amorphous InGaZnO4, Ga atom (neighbours O at 1.82, 1.84, 1.85 and 1.92 Å; nearest metal In at 3.03 Å; 2.58 Å from the defect) at interstitial H (charge 0; as H on metal; nearest metals Zn at 1.8 Å, Ga at 2.5 Å, Ga at 2.6 Å, Ga at 2.8 Å and Zn at 2.9 Å) by HSE06 on r2SCAN geometries (remark: a learned potential made the glass; the structure isn't a minimum in HSE06; this method's Ga and In couplings were 30 to 70% too small in two measured radicals; the isotropic part lacks core polarization; this form is never the stable one in HSE06) → ⁶⁹Ga isotropic hyperfine coupling constant -35.0 MHz, ⁶⁹Ga principal hyperfine coupling (smallest in magnitude) -33.9 MHz, intermediate-magnitude principal value of the ⁶⁹Ga hyperfine tensor -34.6 MHz, ⁶⁹Ga HFC tensor principal value of greatest magnitude -36.4 MHz
amorphous-phase Ga2O3, Ga atom (neighbours O at 1.81, 1.86, 1.87 and 1.89 Å; nearest metal Ga at 2.93 Å; 4.45 Å from the defect) at an O vacancy (charge +1; the missing O was bonded to 3 Ga; nearest metals Ga at 1.7 Å, Ga at 1.7 Å, Ga at 2.5 Å, Ga at 3.1 Å and Ga at 3.1 Å) by LAK on r2SCAN geometries (remark: not checked against measurements; a learned potential made the glass; the isotropic part lacks core polarization; this form is never the stable one in HSE06) → ⁶⁹Ga isotropic hyperfine coupling constant 46.9 MHz, ⁶⁹Ga principal hyperfine coupling (smallest in magnitude) 45.5 MHz, intermediate-magnitude principal value of the ⁶⁹Ga hyperfine tensor 45.6 MHz, ⁶⁹Ga HFC tensor principal value of greatest magnitude 49.6 MHz